Compound, Space group, Case, Theory, Remark, E_form [eV]
Ca1 Cu1 Y2, P4/mmm, "neutral Y interstitial, pure-element reservoirs, 32-atom supercell", r2SCAN, -, 1.93
As2 Cu1 In3 Se2, P-4m2, "neutral As vacancy defect, pure-element reservoirs, 32-atom supercell", AM05, doubtful: it includes the strain energy of another functional's geometry, 2.22
Ge1 Si11, P31m, "neutral Li in an interstitial position, 36-atom supercell, Si-rich conditions", HSE06, doubtful: it includes the strain energy of another functional's geometry, 0.48
Ca2 Cu3 Ga1, P63/mmc, "neutral Ca vacancy defect, pure-element reservoirs, 36-atom supercell", MACE-MPA-0 (machine-learned potential), -, 0.88
Ni3 Pt2 Y1, P6/mmm, "neutral Y antisite on the Pt site, pure-element reservoirs, 36-atom supercell", PET-OMat-S (machine-learned potential), -, 0.74
Al1 In4 P1 Sb4, Cm, "neutral Cu in an interstitial position, pure-element reservoirs, 30-atom supercell", MACE-MPA-0 (machine-learned potential), -, 1.06
AuNi5Te8, I-4m2, "neutral Ni vacancy (6-fold site), 28-atom cell, from the pure elements", r2SCAN, -, 1.35
Sb2 Se1 Te2, Pnma, "neutral Sb vacancy defect (2-fold site), pure-element reservoirs, 40-atom supercell", PBEsol, doubtful, 1.56
Pd3 Te2, R32, "neutral Pd vacancy defect, 35-atom supercell, Pd-rich conditions", r2SCAN, -, 1.02
Ba2IrAgN, P4/mmm, "neutral Ba vacancy, 30-atom cell, from the pure elements", r2SCAN+SOC, doubtful: it includes the strain energy of another functional's geometry, 2.52
Pd5Ag, P4/mmm, "neutral Pd vacancy (site 3 of 3), 54-atom cell, Pd-rich", MACE-MPA-0 (machine-learned potential), -, 1.25
RbScTe2, P63/mmc, "neutral Sc vacancy, 32-atom cell, from the pure elements", PBEsol, -, 5.49